Computed values

* In2SnS (R-3m): DFT-r2SCAN formation energy from the elements -0.21 eV atom⁻¹
* TaAu (P4/nmm): DFT-HSE06 formation energy from the elements -0.10 eV atom⁻¹
* AsGa3N4 (R3m): DFT-r2SCAN formation energy from the elements -0.12 eV atom⁻¹
* pyrite-type GeN2: optB88-vdW formation energy from the elements -0.05 eV atom⁻¹
* ZrTa2AlC2 (P63mc): DFT-HSE06 (remark: doubtful: it includes the strain energy of another functional's geometry) formation energy from the elements -0.77 eV atom⁻¹
* BaMgIn2 (Fm-3m): SOGGA11 formation energy from the elements -0.26 eV atom⁻¹
* Mg2HgZn3S6 (P3m1): DFT-PBEsol formation energy from the elements -0.90 eV atom⁻¹
* LaH2Br (R-3m): r2SCAN+D3(BJ) formation energy from the elements -1.36 eV atom⁻¹